Simulation summary

* V$_{8}$Sn (space group I4/mmm, #139): PET-OMat-S (machine-learned potential) compression modulus 157 GPa
* Pt$_{2}$PdGe$_{4}$ (space group R$\bar{3}$m, #166): PET-MAD-S 1.6 (machine-learned potential) compression modulus 121 GPa
* NbRhCoGa (space group F-43m): DFT (PBEsol) compression modulus 215 GPa
* HfZrCN (space group P3m1, #156): PET-OMat-S (machine-learned potential) compression modulus 233 GPa
* ZrPdGe (space group Pnma, #62): r2SCAN meta-GGA compression modulus 160 GPa
* CdHg5Se6 (space group P31m): Stillinger-Weber (force field) compression modulus 52 GPa
* Au$_{5}$Ga$_{2}$Pb$_{2}$ (space group C2/m, #12): PET-MAD-S 1.6 (machine-learned potential) compression modulus 72 GPa
* IrCo$_{2}$Ni (space group P$\bar{6}$m2, #187): DFT (PBEsol) compression modulus 256 GPa
* Tl$_{2}$LiMnH$_{6}$ (space group P$\bar{3}$m1, #164): r2SCAN meta-GGA compression modulus 20 GPa
* Cu2Bi2O2SSe (space group P4mm): MACE-MPA-0+D3(BJ) (machine-learned potential) compression modulus 92 GPa
* Zr$_{4}$Se$_{2}$Te$_{3}$S$_{3}$ (space group Cm, #8): r2SCAN+D3(BJ) compression modulus 28 GPa
* Ca$_{2}$ZnO$_{3}$ (space group Immm, #71): MACE-MPA-0 (machine-learned potential) compression modulus 117 GPa